[r2SCAN] PuOs2Si2 in I4/mmm: mean Bader atomic volume of plutonium = 19.4 Å3, mean Bader atomic volume of osmium = 20.6 Å3, mean Bader atomic volume of silicon = 12.1 Å3
[r2SCAN] monoclinic K2Tm(CO3)(PO4) in #11: energy separation ΔE to the next valence band = 0.00 eV
[r²SCAN shifted to the HSE06 gap] cubic Na6O(AsO4)Cl in #216: E_onset (direct absorption, α = 10/μm) = 6.12 eV, α at 589 nm (direct transitions only) = 0.00 per μm, η_max of an ideal 0.5 μm thick solar cell (direct transitions only) = 0.5 %
[r²SCAN+rVV10] tetragonal BaAu4SnSb2 in #123: Ba 5d partial density of states at the Fermi level per eV per Ba atom = 0.34, Au 5d partial density of states at the Fermi level per eV per Au atom = 0.094, Sn 5s partial density of states at the Fermi level per eV per Sn atom = 0.076, Sn 5p partial density of states at the Fermi level per eV per Sn atom = 0.54, Sb 5s partial density of states at the Fermi level per eV per Sb atom = 0.041, Sb 5p partial density of states at the Fermi level per eV per Sb atom = 0.29
[r2SCAN] tetragonal Au6GaBi in #123: electric field gradient (EFG) V_zz at gallium nuclei = -5.87 ×10²¹ V/m², gallium electric field gradient (EFG) asymmetry parameter = 0.00, magnitude of C_Q(Ga) = 24.3 MHz, Ga NQR frequency ν_NQR (highest line) = 12.1 MHz, electric field gradient (EFG) V_zz at bismuth nuclei = -20.8 ×10²¹ V/m², bismuth electric field gradient (EFG) asymmetry parameter = 0.00
[r²SCAN+U] tetragonal Ac4NiAl3O12 in #139: net magnetic moment μ = 0.00 Bohr magnetons per atom
[r2SCAN] monoclinic LaMg3Ru in #11, 99Ru Mössbauer spectrum: isomeric shift of ruthenium referred to Ru metal = -0.38 mm/s, electric quadrupole interaction parameter eQV_zz for ruthenium = 1.18 mm/s, electric field gradient (EFG) V_zz at ruthenium nuclei = 15.2 ×10²¹ V/m², ruthenium electric field gradient (EFG) asymmetry parameter = 0.20
[r²SCAN+U] cubic K3Mn4F12 in #229: mean atomic volume = 14.6 Å3/atom
[r²SCAN+rVV10 shifted to the HSE06 gap] monoclinic Lu(OH)2Cl in #11: E_onset (direct absorption, α = 1/μm) = 6.97 eV, theoretical offset of the absorption onset above the band gap = 0.59 eV, E_onset (direct absorption, α = 10/μm) = 7.37 eV, α at 589 nm (direct transitions only) = 0.00 per μm, η_max of an ideal 0.5 μm thick solar cell (direct transitions only) = 0.0 %
[r²SCAN+rVV10] cotunnite-type PbBr2 in Pnma: effective electron mass in the b direction = 0.51 m_e, a-axis electron effective mass = 1.0 m_e, m_e*[001] = 1.1 m_e
[r²SCAN+rVV10] monoclinic CsScV2S7 in #5: energy above the hull (EAH) = 67 meV/atom, atomization energy per atom = 4.59 eV/atom, density ρ = 2.93 g/cc
[r2SCAN] monoclinic Li2UNp2S6 in #12: net magnetic moment μ = 0.91 Bohr magnetons per atom